Simulation summary

* potassium cobalt hydride K2CoH7 (space group P63mc): PBEsol E_f -0.24 eV/atom
* SrMnGeO5 (space group C2/c): r2SCAN+U E_f -2.31 eV/atom
* sodium rhodium fluoride NaRhF6 (space group R-3): r2SCAN E_f -2.00 eV/atom
* UN2 (space group Pnma): r2SCAN E_f -1.32 eV/atom
* cobalt oxide CoO2 (space group Pnma): r2SCAN E_f -1.10 eV/atom
* RhP3H6 (space group R-3c): r2SCAN E_f -0.13 eV/atom
* GdCr3(BO3)4 (space group R32): r2SCAN+U E_f -2.75 eV/atom
* Mg2GeSiP4 (space group Pc): r2SCAN E_f -0.46 eV/atom
* Tl2CO3 (space group C2/m): r2SCAN E_f -1.23 eV/atom [measured: formation enthalpy -700 kJ/mol, or -1.209 eV/atom (298 K)]
* cesium lithium lead telluride CsLiPbTe2 (space group I-4m2): r2SCAN E_f -0.90 eV/atom
* Y4As2Te3 (space group P-3m1): r2SCAN+rVV10 E_f -1.65 eV/atom
* intermetallic Mn2CoGa (space group F-43m): r2SCAN E_f -0.21 eV/atom
* MnO (space group Pm): r2SCAN+U E_f -1.89 eV/atom [measured: MnO (manganosite, Fm-3m): formation enthalpy -385.22 kJ/mol (298 K, calorimetry)]
* lithium tin sulfide Li4SnS4 (space group C2/c): PBEsol E_f -1.00 eV/atom
* lithium thallium beryllium fluoride LiTlBeF4 (space group P63): HSE06 E_f -2.90 eV/atom
* europium technetium hydride EuTcH8 (space group C2/m): r2SCAN E_f -0.29 eV/atom